Calculated properties

monoclinic ZrVTe4 (P2/m)
functional: PBEsol+DMFT
largest lasting moment of a d shell in the paramagnet: 1.540 μB
largest instantaneous moment of a d shell: 2.307 μB
mass enhancement of the quasiparticles: 2.485

hexagonal V2CrB6(10-10) surface (P6/mmm), 4.4 Å thin film
functional: PBEsol+DMFT
largest lasting moment of a d shell in the paramagnet: 0.238 μB
largest instantaneous moment of a d shell: 1.894 μB
mass enhancement of the quasiparticles: 1.218

orthorhombic Ta2NbVN4 (Pmm2), carbon at the nitrogen position (next to 1 Nb, 3 Ta and 2 V), 1/16 substitution
functional: PBEsol+DMFT
largest lasting moment of a d shell in the paramagnet: 0.131 μB
largest instantaneous moment of a d shell: 1.688 μB

trigonal IrCoPbO6 (P-31m)
functional: PBEsol+DMFT
largest lasting moment of a d shell in the paramagnet: 0.055 μB
largest instantaneous moment of a d shell: 1.161 μB

Fe2Si (P-3m1), Ir substituting for Fe (next to 2 Fe and 6 Si), 1 in 24
functional: PBEsol+DMFT
largest lasting moment of a d shell in the paramagnet: 2.325 μB
largest instantaneous moment of a d shell: 2.591 μB

orthorhombic RuIrCo4 (Amm2)
functional: PBEsol+DMFT
largest lasting moment of a d shell in the paramagnet: 0.657 μB
largest instantaneous moment of a d shell: 1.611 μB
mass enhancement of the quasiparticles: 1.891

B2 RhAl (Pm-3m)
functional: PBEsol+DMFT
largest lasting moment of a d shell in the paramagnet: 0.033 μB
largest instantaneous moment of a d shell: 1.120 μB

tetragonal Ru2PtCuAl2(110) surface (P4/mmm), 4.3 Å thin film
functional: PBEsol+DMFT
largest lasting moment of a d shell in the paramagnet: 0.267 μB
largest instantaneous moment of a d shell: 1.562 μB
mass enhancement of the quasiparticles: 1.260